| formula | system | theory | result |
|---|---|---|---|
| first intermediate in the cleavage of the Si–O bond of the SiO2 cluster model SiF3-OSi(OH)F2 by H3PO4 in aqueous solution | 3 further explicit waters, etchant at 1 mol/L, associative path; at this point: adduct | B3LYP-D4/C-PCM | Si-O distance (bond to the leaving group) 1.655 Å |
| the second intermediate in the aqueous cleavage of the Si-O bond of Si(OH)F2-OH by acid hydrolysis with H3O⁺ | 3 further explicit waters, etchant at 1 mol/L, associative path; at this point: adduct | B3LYP-D4/C-PCM | Si-O distance (bond to the leaving group) 1.698 Å |
| SiF3–OSi(OH)3 molecule in water | before any attack on the bond shown by the dash | B3LYP-D4/C-PCM | Si-O distance (bond to the leaving group) 1.580 Å |
| first transition state in the aqueous cleavage of the Si-O bond of Si(OH)2-O in the ring Si(OH)2O(Si(OH)2O) (a cluster model of strained SiO2) by HF with H3O⁺ | 3 further explicit waters, etchant at 1 mol/L, its parts already together, associative path; at this point: Si-F forms and 2 H transfers | B3LYP-D4/C-PCM | Si-O distance (bond to the leaving group) 1.684 Å; magnitude of the imaginary frequency 138 cm-1; Si-F distance (forming bond) 2.324 Å; angle between the forming bond and the bond to the leaving group 83 degrees |
| second transition state in the aqueous cleavage of the Si-O bond of SiF3-OGe(OH)3 (a cluster model of SiGe's oxide) by HF | 3 further explicit waters, etchant at 1 mol/L, associative path; at this point: Si-O forms and H transfer | B3LYP-D4/C-PCM | Si-O distance (bond to the leaving group) 1.711 Å; magnitude of the imaginary frequency 73 cm-1; Si-O distance (forming bond) 2.858 Å; angle between the forming bond and the bond to the leaving group 75 degrees |
| intermediate in the aqueous cleavage of the Si-O bond of Si(CH3)(OH)2-OH (a cluster model of a low-k organosilicate) by F⁻ | 3 further explicit waters, etchant at 1 mol/L, associative path; at this point: adduct | B3LYP-D4/C-PCM | Si-O distance (bond to the leaving group) 1.788 Å; Si-F distance (new bond) 1.787 Å; angle between the new bond and the bond to the leaving group 177 degrees |
| the transition state of the gas-phase ligand exchange Nb(CH3O)5 + SiH2Cl2 → Nb(CH3O)4Cl + SiH2ClOCH3 | singlet path, step 1 of 2 | ωB97X-D3(BJ) | Si-O distance (bond that the reaction forms) 2.69 Å; Si-O Mayer bond order (bond that the reaction forms) 0.09 |
| the first transition state in the aqueous cleavage of the Si-O bond of Si(OPO(OH)2)(OSiH3)2-OSiH3 (a cluster model of SiO2) by HF with H3O⁺ | 3 further explicit waters, etchant at 1 mol/L, its parts already together, associative path; at this point: Si-F forms and H transfer | B3LYP-D4/C-PCM | Si-O distance (bond to the leaving group) 1.686 Å; magnitude of the imaginary frequency 177 cm-1; Si-F distance (forming bond) 2.257 Å; angle between the forming bond and the bond to the leaving group 178 degrees |
| TS1 structure for attack of HF on Si(OH)3-OSiH3 (a molecular model of SiO2) leading to Si–O cleavage in water | 6 further explicit waters, etchant at 1 mol/L, associative path; at this point: Si-F forms | B3LYP-D4/C-PCM | Si-O distance (bond to the leaving group) 1.678 Å; magnitude of the imaginary frequency 155 cm-1; Si-F distance (forming bond) 2.188 Å; angle between the forming bond and the bond to the leaving group 174 degrees |
| gas-phase reaction Si(CH3)3(OCH3) + cyclo[OSiH2OSiH2] → Si(CH3)3(OSiH2OSiH2OCH3) | second reactant: a molecular model of a siloxane ring of two Si; surface modeled: silica | ωB97X-D3(BJ) | Si-O distance (reacting bond in the first reactant) 1.66 Å; Si-O Mayer bond order (reacting bond in the first reactant) 1.12; Hirshfeld charge on the Si in the first reactant 0.43 e; Si-O distance (reacting bond in the second reactant) 1.68 Å; Si-O Mayer bond order (reacting bond in the second reactant) 1.06; Hirshfeld charge on the Si at the reaction site in the second reactant 0.5 e |
| gas-phase formation of SiH2ClOCH3 and HCl from SiH2Cl2 and CH3OH by protonolysis | - | ωB97X-D3(BJ) | Si-O distance (new bond in the first product) 1.63 Å; Si-O Mayer bond order (new bond in the first product) 1.20; Hirshfeld charge on the Si in the first product 0.41 e; H-Cl distance (new bond in the second product) 1.28 Å; H-Cl Mayer bond order (new bond in the second product) 0.99 |
| second intermediate in the aqueous cleavage of the Si-O bond of Si(OSiH3)(OH)2-OSiH3 (a cluster model of SiO2) by two HF | 3 further explicit waters, etchant at 1 mol/L, its parts already together, associative path; at this point: adduct | B3LYP-D4/C-PCM | Si-O distance (bond to the leaving group) 1.860 Å; Si-F distance (new bond) 1.704 Å; angle between the new bond and the bond to the leaving group 179 degrees |
| intermediate in the aqueous cleavage of the Si-O bond of Si(OH)3-OAs(OH)2 (a cluster model of arsenic-doped oxide) by OH⁻ | 3 further explicit waters, etchant at 1 mol/L, associative path; at this point: adduct | B3LYP-D4/C-PCM | Si-O distance (bond to the leaving group) 1.810 Å |
| second transition state in the aqueous cleavage of the Si-O bond of SiH3-OH by HF | 3 further explicit waters, etchant at 1 mol/L, associative path; at this point: 2 H transfers | B3LYP-D4/C-PCM | Si-O distance (bond to the leaving group) 1.875 Å; magnitude of the imaginary frequency 284 cm-1 |
| transition state in the aqueous cleavage of the Si-O bond of Si(OSiH3)(CH3)2-OSiH3 (a cluster model of a low-k organosilicate) by water (helped by H3PO4) | 3 further explicit waters, etchant at 1 mol/L, direct path with no adduct; at this point: Si-O forms, Si-O breaks and 4 H transfers | B3LYP-D4/C-PCM | Si-O distance (bond to the leaving group) 1.884 Å; magnitude of the imaginary frequency 503 cm-1; Si-O distance (forming bond) 2.020 Å; angle between the forming bond and the bond to the leaving group 171 degrees |
| first transition state in the aqueous cleavage of the Si-O bond of Si(CH3)(OH)2-OSiH3 (a cluster model of a low-k organosilicate) by OH⁻ with N(CH3)4⁺ | 3 further explicit waters, etchant at 1 mol/L, its parts already together, associative path; at this point: Si-O forms | B3LYP-D4/C-PCM | Si-O distance (bond to the leaving group) 1.699 Å; magnitude of the imaginary frequency 168 cm-1; Si-O distance (forming bond) 2.329 Å; angle between the forming bond and the bond to the leaving group 174 degrees |
| TS1 structure for attack of H2SO4 on Si(OH)3-OSi(OH)3 (a molecular model of SiO2) leading to Si–O cleavage in water | 3 further explicit waters, etchant at 1 mol/L, its parts already together, associative path; at this point: Si-O forms and H transfer | B3LYP-D4/C-PCM | Si-O distance (bond to the leaving group) 1.636 Å; magnitude of the imaginary frequency 88 cm-1; Si-O distance (forming bond) 2.188 Å; angle between the forming bond and the bond to the leaving group 81 degrees |
| the reactant complex of the gas-phase reaction CH3CH2OH + cyclo[OSiH2OSiH2] → CH3CH2OSiH2OSiH2OH | singlet; second reactant: a molecular model of a siloxane ring of two Si; surface modeled: silica | ωB97X-D3(BJ) | Si-O distance (bond that the reaction forms) 2.31 Å; Si-O Mayer bond order (bond that the reaction forms) 0.27 |
| the first intermediate in the aqueous cleavage of the Si-O bond of Si(OH)3-OPO(OH)2 (a cluster model of phosphosilicate glass) by water | 3 further explicit waters, in pure water, associative path; at this point: adduct | B3LYP-D4/C-PCM | Si-O distance (bond to the leaving group) 1.751 Å |
| intermediate in the aqueous cleavage of the Si-O bond of Si(OSiH3)2(NH2)-OSiH3 (a cluster model of silicon oxynitride) by water | 3 further explicit waters, in pure water, associative path; at this point: adduct | B3LYP-D4/C-PCM | Si-O distance (bond to the leaving group) 1.687 Å |
| first transition state in the aqueous cleavage of the Si-O bond of Si(OSiH3)2(OH)-OSiH3 (a cluster model of SiO2) by OH⁻ with N(CH3)4⁺ | 3 further explicit waters, etchant at 1 mol/L, its parts already together, associative path; at this point: Si-O forms and H transfer | B3LYP-D4/C-PCM | Si-O distance (bond to the leaving group) 1.669 Å; magnitude of the imaginary frequency 186 cm-1; Si-O distance (forming bond) 2.407 Å; angle between the forming bond and the bond to the leaving group 176 degrees |
| first saddle point along the Si–O bond-breaking path for Si(OH)3-OSi(OH)F2 (SiO2 cluster model) + H2O in the aqueous phase | 3 further explicit waters, in pure water, associative path; at this point: Si-O forms and 2 H transfers | B3LYP-D4/C-PCM | Si-O distance (bond to the leaving group) 1.774 Å; magnitude of the imaginary frequency 604 cm-1; Si-O distance (forming bond) 1.802 Å; angle between the forming bond and the bond to the leaving group 178 degrees |
| second transition state in the aqueous cleavage of the Si-O bond of SiF2-O in the ring SiF2O(SiH2O)3 (a cluster model of SiO2) by water (helped by H3PO4) | 3 further explicit waters, etchant at 1 mol/L, associative path; at this point: 2 H transfers | B3LYP-D4/C-PCM | Si-O distance (bond to the leaving group) 1.691 Å; magnitude of the imaginary frequency 359 cm-1 |
| first intermediate in the aqueous cleavage of the Si-O bond of Si(OH)2F-OSiH3 (a cluster model of SiO2) by HF with acetic acid | 3 further explicit waters, etchant at 1 mol/L, its parts already together, associative path; at this point: adduct | B3LYP-D4/C-PCM | Si-O distance (bond to the leaving group) 1.656 Å |